Simulation summary

HSE06 on r²SCAN geometries gives an O atom (bonded to 1 Ga and 2 Zn; to 2 Ga and 2 Zn without the defect; 2.13 Å from the defect) at an O vacancy (charge 0; the missing O was bonded to 2 In, 1 Ga and 1 Zn; nearest metals Zn at 1.5 Å, In at 1.9 Å, Ga at 2.1 Å, In at 3.0 Å and Ga at 3.6 Å) in melt-quenched amorphous InGaZnO4 (quench rate 3 K/ps) (remark: such values missed their lab check; a learned potential made the glass; includes a lasting rearrangement of the glass) a quadrupole coupling C_Q of ¹⁷O of 6.17 MHz.